{"formula": "amorphous ternary oxide containing indium and zinc in a mole ratio of 5 to 1", "case": "O atom (bonded to 3 In; 3.77 Å from the defect) at an O vacancy (charge 0; the missing O was bonded to 3 In; nearest metals In at 1.8 Å, In at 1.9 Å, In at 2.4 Å, Zn at 3.0 Å and In at 3.8 Å)", "xc": "r2SCAN", "remark": "such values missed their lab check; a learned potential made the glass", "C_Q(¹⁷O) [MHz]": 4.28, "EFG asymmetry parameter η": 0.51}
{"formula": "amorphous multicomponent oxide with In, Ga and Zn cations in a mole ratio of 5:1:6", "case": "O atom (bonded to 3 In; 2.62 Å from the defect) at interstitial H (charge -1; as H on metal; nearest metals Zn at 1.6 Å, In at 2.6 Å, Zn at 2.7 Å, Ga at 3.1 Å and Zn at 3.1 Å)", "xc": "r2SCAN", "remark": "such values missed their lab check; a learned potential made the glass; usually not the lowest form at this charge; includes a lasting rearrangement of the glass", "C_Q(¹⁷O) [MHz]": 5.10, "EFG asymmetry parameter η": 0.27}
{"formula": "amorphous In-Zn oxide (In:Zn = 1:3)", "case": "O atom (bonded to 4 Zn at 1.88 to 1.99 Å) (the lower in coupling of 2 such), defect-free, quenched sample 6", "xc": "r2SCAN with semicore states", "remark": "such values missed their lab check; a learned potential made the glass", "C_Q(¹⁷O) [MHz]": -1.47}
{"formula": "amorphous multicomponent oxide with In, Ga and Zn cations in a mole ratio of 1:1:4", "case": "O atom (bonded to 1 In and 2 Zn; 3.01 Å from the defect) at an O vacancy holding two H (charge 0; as two H on metals; the missing O was bonded to 1 In, 1 Ga and 2 Zn; nearest metals Ga at 1.8 Å, Zn at 2.1 Å, In at 2.4 Å, Zn at 2.6 Å and Ga at 3.3 Å)", "xc": "LAK on r2SCAN geometries", "remark": "such values missed their lab check; a learned potential made the glass", "C_Q(¹⁷O) [MHz]": 5.04}
{"formula": "amorphous multicomponent oxide with In, Ga and Zn cations in a mole ratio of 3:1:1", "case": "O atom (neighbours In at 2.04 Å (which has 4 O), In at 2.12 Å (5 O), In at 2.15 Å (5 O); 2.58 Å from the defect) at an O vacancy (charge +2; the missing O was bonded to 3 In; nearest metals In at 2.4 Å, In at 2.5 Å, In at 3.0 Å, Zn at 3.1 Å and In at 3.2 Å)", "xc": "r2SCAN", "remark": "such values missed their lab check; a learned potential made the glass", "C_Q(¹⁷O) [MHz]": 5.48, "EFG asymmetry parameter η": 0.13}
{"formula": "amorphous ternary oxide containing gallium and zinc in a mole ratio of 2 to 1", "case": "O atom (bonded to 3 Ga at 1.83 to 1.89 Å), defect-free, melt-quenched sample 6", "xc": "r2SCAN with semicore states", "remark": "such values missed their lab check; a learned potential made the glass", "C_Q(¹⁷O) [MHz]": 4.75}
{"formula": "amorphous ternary oxide containing gallium and zinc in a mole ratio of 5 to 1", "case": "O atom (bonded to 3 Ga and 1 Zn; 3.96 Å from the defect) at an O vacancy holding one H (charge +1; as H on metal; the missing O was bonded to 3 Ga; nearest metals Ga at 1.9 Å, Ga at 2.0 Å, Ga at 2.3 Å, Ga at 3.4 Å and Ga at 3.4 Å)", "xc": "LAK on r2SCAN geometries", "remark": "such values missed their lab check; a learned potential made the glass", "C_Q(¹⁷O) [MHz]": 3.97}
{"formula": "amorphous ternary oxide containing indium and gallium in a mole ratio of 2 to 1", "case": "O atom (bonded to 3 In and 1 Ga at 1.85 to 2.38 Å), defect-free, melt-quenched sample 7", "xc": "LAK on r2SCAN geometries", "remark": "such values missed their lab check; a learned potential made the glass", "C_Q(¹⁷O) [MHz]": 3.04}
{"formula": "amorphous ternary oxide containing indium and gallium in a mole ratio of 3 to 1", "case": "O atom (bonded to 3 In; 2.05 Å from the defect) at an O vacancy holding two H (charge +2; as one H on metal and a hydroxyl; the missing O was bonded to 2 In and 2 Ga; nearest metals Ga at 1.8 Å, In at 2.4 Å, Ga at 2.4 Å, In at 2.4 Å and Ga at 3.4 Å)", "xc": "LAK on r2SCAN geometries", "remark": "such values missed their lab check; a learned potential made the glass", "C_Q(¹⁷O) [MHz]": 2.65}
{"formula": "amorphous ternary oxide containing indium and gallium in a mole ratio of 1 to 5", "case": "O atom (bonded to 2 In and 1 Ga; 3.85 Å from the defect) at an O vacancy (charge 0; the missing O was bonded to 2 In and 2 Ga; nearest metals Ga at 1.0 Å, Ga at 2.2 Å, In at 2.2 Å, In at 2.8 Å and Ga at 3.2 Å)", "xc": "r2SCAN", "remark": "such values missed their lab check; a learned potential made the glass", "C_Q(¹⁷O) [MHz]": 4.24, "EFG asymmetry parameter η": 0.23}
{"formula": "amorphous multicomponent oxide with In, Ga and Zn cations in a mole ratio of 1:3:6", "case": "O atom (bonded to 1 Ga and 3 Zn; 3.13 Å from the defect) at an O vacancy holding two H (charge 0; as two H on metals; the missing O was bonded to 4 Zn; nearest metals Zn at 1.8 Å, Zn at 2.1 Å, Zn at 2.4 Å, Zn at 2.8 Å and Ga at 3.4 Å)", "xc": "HSE06 on r2SCAN geometries", "remark": "such values missed their lab check; a learned potential made the glass", "C_Q(¹⁷O) [MHz]": 2.85}
{"formula": "amorphous ternary oxide containing gallium and zinc in a mole ratio of 1 to 1", "case": "O atom (bonded to 3 Ga; 3.38 Å from the defect) at an O vacancy (charge 0; the missing O was bonded to 3 Ga; nearest metals Ga at 1.6 Å, Ga at 1.7 Å, Ga at 2.4 Å, Zn at 3.0 Å and Zn at 3.4 Å)", "xc": "HSE06 on r2SCAN geometries", "remark": "such values missed their lab check; a learned potential made the glass", "C_Q(¹⁷O) [MHz]": 5.45}